Simulation summary

an O dangling bond (backed by two Hf) with added H near the interface of amorphous HfO2 on monolayer MoS2, 1.5 Å into the amorphous HfO2 from interface 2 / r2SCAN+rVV10 (remark: one site in one model; this method missed its lab check) / O-H bond length, charge state 0 0.969 Å / harmonic O-H stretch wavenumber, charge state 0 3687 cm^-1 / anharmonic oxygen-hydrogen stretching wavenumber, charge 0 3504 cm^-1 / harmonic ν(O-D) at q = 0 2684 cm^-1 / anharmonic O-D stretching frequency, charge state 0 2587 cm^-1
H_i in a-In-Y-O (In:Y = 5:1), charge +1, as a hydroxyl whose O is bonded to In at 2.20 Å, In at 2.25 Å, Y at 2.38 Å, Y at 2.92 Å, with the next O 1.78 Å from H / r2SCAN (remark: a learned potential made the glass; this method's wavenumbers just missed their lab check) / O-H bond length 0.994 Å
an O vacancy with added H near the interface of orthorhombic Hf0.5Zr0.5O2(100) on amorphous SiO2, 0.3 Å into the orthorhombic Hf0.5Zr0.5O2 from interface 2 / r2SCAN (remark: one site in one model; the passivant doesn't stay bonded at the defect; its depth differs with its charge; this method missed its lab check) / O-H bond length, charge state +3 0.975 Å / harmonic O-H stretch wavenumber, charge state +3 3641 cm^-1 / anharmonic oxygen-hydrogen stretching wavenumber, charge +3 3467 cm^-1 / harmonic ν(O-D) at q = +3 2650 cm^-1 / anharmonic O-D stretching frequency, charge state +3 2558 cm^-1
N_O-H complex near the a-SiO2/a-InGaZnO4 interface, distance from interface 1 into the amorphous InGaZnO4: 1.3 Å / r2SCAN (remark: one site in one model; the passivant doesn't stay bonded at the defect; this method missed its lab check) / O-H bond length, charge state +6 0.986 Å / harmonic O-H stretch wavenumber, charge state +6 3340 cm^-1 / anharmonic oxygen-hydrogen stretching wavenumber, charge +6 3041 cm^-1 / harmonic ν(O-D) at q = +6 2431 cm^-1 / anharmonic O-D stretching frequency, charge state +6 2275 cm^-1
O dangling bond (backed by one Si) with added H near the interface of amorphous SiO2 on monolayer MoS2, distance from interface 2 into the amorphous SiO2: 0.7 Å / r2SCAN+rVV10 (remark: one site in one model; this method missed its lab check) / O-H bond length, charge state 0 0.963 Å / harmonic O-H stretch wavenumber, charge state 0 3757 cm^-1 / anharmonic oxygen-hydrogen stretching wavenumber, charge 0 3556 cm^-1 / harmonic ν(O-D) at q = 0 2735 cm^-1 / anharmonic O-D stretching frequency, charge state 0 2628 cm^-1
N on O's site with added H near the interface of amorphous Al2O3 on amorphous InGaZnO4, 2.5 Å into the amorphous InGaZnO4 from interface 1 / r2SCAN (remark: one site in one model; the passivant doesn't stay bonded at the defect; this method missed its lab check) / O-H bond length, charge state +6 0.972 Å / harmonic O-H stretch wavenumber, charge state +6 3669 cm^-1 / anharmonic oxygen-hydrogen stretching wavenumber, charge +6 3498 cm^-1 / harmonic ν(O-D) at q = +6 2671 cm^-1 / anharmonic O-D stretching frequency, charge state +6 2579 cm^-1
(V_O + H) near the interface of amorphous SiO2 with overlying monoclinic HfO2(001), distance from interface 1 into the amorphous SiO2: 6.2 Å / r2SCAN (remark: one site in one model; the passivant doesn't stay bonded at the defect; this method missed its lab check) / O-H bond length, charge state +3 0.982 Å / harmonic O-H stretch wavenumber, charge state +3 3442 cm^-1 / anharmonic oxygen-hydrogen stretching wavenumber, charge +3 3190 cm^-1 / harmonic ν(O-D) at q = +3 2506 cm^-1 / anharmonic O-D stretching frequency, charge state +3 2373 cm^-1
C_O-H complex near the a-HfO2/a-InGaZn4O7 interface, distance from interface 1 into the amorphous InGaZn4O7: 3.7 Å / r2SCAN (remark: one site in one model; the passivant doesn't stay bonded at the defect; this method missed its lab check) / O-H bond length, charge state +5 1.031 Å / harmonic O-H stretch wavenumber, charge state +5 2482 cm^-1 / harmonic ν(O-D) at q = +5 1807 cm^-1 / anharmonic O-D stretching frequency, charge state +5 1436 cm^-1